First-principles data

| crystal | system | method | remark | r(O-C) [Å] | r(O-Hf) [Å] | height z (z = 0 at the top heavy atom of the adsorbate-free surface) [Å] |
|---|---|---|---|---|---|---|
| α-cristobalite SiO2(101) surface with 4.9 single silanol groups per nm² | O atom (bonded to C and Hf; one of 4 alike) of intact adsorbed Hf(OEt)4, coverage 0.61 per nm² | r2SCAN+rVV10 | at best metastable, as a reacted form is lower | 1.40 | 1.91 | 2.9 |